Calculated properties

formula & symmetry & functional & remark & calculated Eg [eV] \\
\hline
CsLaSiO4 & P212121, No. 19 & HSE06 & - & 6.29 \\
Mg3Ni20B6 & Fm-3m, No. 225 & r2SCAN & - & 0.00 \\
FeN & F-43m & HSE06 & - & 1.45 \\
ScSbTe3 & Pnma, No. 62 & HSE06+D3 & - & 1.07 \\
MgIn2S4 & Imma, No. 74 & G0W0 with spin-orbit coupling & - & 2.34 \\
LaPr4Ga & P-3m1 & PBEsol & 4f levels left out & 0.00 \\
BeSi2CN2 & I-4m2 & HSE06 & - & 3.18 \\
MgBi2 & I4122, No. 98 & HSE06 & - & 0.28 \\
CsAsO3 & Cmce & DD-r2SCANH with spin-orbit coupling & - & 7.93 \\
LiGaAlAsTe2 & Cmc21 & DD-r2SCANH with spin-orbit coupling & - & 1.83 \\
Ca5MgZn8O2N8 & R-3m, No. 166 & r2SCAN & - & 1.30 \\
Tl4AgGaTe4 & I222, No. 23 & HSE06 & - & 0.81 \\